First-principles data

Within scalar-relativistic r²SCAN, the isolated neutral Tc–Re diatomic system (lowest electronic state found) is found to have an E_HOMO at R = 0.8 Å of -4.68 eV, an E_HOMO at R = 0.9 Å of -4.45 eV, an E_HOMO at R = 1 Å of -4.32 eV, an E_HOMO at R = 1.1 Å of -4.21 eV, an E_HOMO at R = 1.2 Å of -3.46 eV and an E_HOMO at R = 1.3 Å of -3.67 eV.